Calculated properties

HSE06 gives SrSiF6 (space group Fm-3m) a computed E$_g$ (direct) of 9.355 eV.
PBEsol gives Cs$_2$TlInCl$_4$ (space group P2/m, #10) (cell parameters taken from Cs$_2$TlInBr$_4$) a lowest zone-center optical phonon frequency (negative if imaginary) of -40.62 1/cm.
HSE06 predicts that BaSrCaFeO$_5$ (space group Imm2, #44) (at a pressure of 8 GPa) (remark: doubtful: the cell isn't fully relaxed) has a volume per atom of 12.9 Å^3/atom.
MACE-MPA-0+D3(BJ) (machine-learned potential) gives HfZr$_2$O$_6$ (space group P$\bar{3}$1m, #162) a lowest zone-center optical phonon frequency (negative if imaginary) of -37.53 1/cm.
optB88-vdW predicts that Sr$_2$AuP (space group R3m, #160) has a volume per atom of 31.2 Å^3/atom.
HSE06 gives CsBaF$_3$ (space group R3c, #161) a computed E$_g$ of 7.60 eV.
PET-MAD-S 1.6 (machine-learned potential) gives AgBSe2 (space group I-42d) a lowest zone-center optical phonon frequency (negative if imaginary) of 26.46 1/cm.
r2SCAN gives ordered Sn$_{0.125}$Si$_{0.375}$Ge$_{0.5}$ (space group R3m, #160) a lowest zone-center optical phonon frequency (negative if imaginary) of 49.77 1/cm, a lattice thermal conductivity at room temperature, averaged over x, y and z of 35.32 W/m·K, a lattice thermal conductivity κ$_⊥$ (normal to c) at room temperature of 43.66 W/m·K and an orientation-averaged phonon thermal conductivity at room temperature for isotopically pure material of 43.67 W/m·K.